Computed values

Compound; System; Method; Remark; In 3d binding energy relative to the average for indium in the defect-free film [eV]
low-density amorphous InGaZnO4 (4.75 g/cm³); "In atom (neighbours O at 2.05, 2.10, 2.26 and 2.40 Å; H at 1.76 Å; nearest metal Zn at 3.13 Å; 1.76 Å from the defect) at interstitial H (charge -1; as H on metal; nearest metals In at 1.8 Å, Ga at 2.7 Å, Zn at 2.8 Å, Ga at 3.1 Å and In at 3.3 Å)"; r²SCAN ΔSCF; "not checked against measurements; a learned potential made the glass; usually not the lowest form at this charge; without the cell's charged background, about 0.2 eV higher per unit of positive charge"; 0.15
amorphous mixed oxide of indium, gallium and zinc in the atomic proportions 5:1:6; "In atom (neighbours O at 2.09, 2.12, 2.12, 2.15 and 2.24 Å; nearest metal Zn at 2.95 Å; 2.34 Å from the defect) at an O vacancy (charge +2; the missing O was bonded to 2 In and 2 Zn; nearest metals Zn at 1.9 Å, In at 2.2 Å, In at 2.3 Å, Zn at 2.6 Å and Ga at 3.2 Å)"; LAK ΔSCF on r²SCAN geometries; "not checked against measurements; a learned potential made the glass; without the cell's charged background, about 0.2 eV higher per unit of positive charge"; 0.10